Computed values

HSE12s run on tetragonal Hf3TiC2N2 in P4mm finished: calculated energy band gap = 0.00 eV
HSE03 run on rhombohedral CdSiF6 in R-3 finished: V/N = 13.4 Å^3/atom
PET-OMat-S (machine-learned potential) run on rhombohedral FeAlH6 in R-3 finished: V/N = 7.1 Å^3/atom
PBEsol run on tetragonal NaZn2GaO4 in I-42m, +1% biaxial strain in the (110) plane finished: E_strain = 1.174 meV per atom, ⟨σ_∥⟩ (tension positive) = 1.551 GPa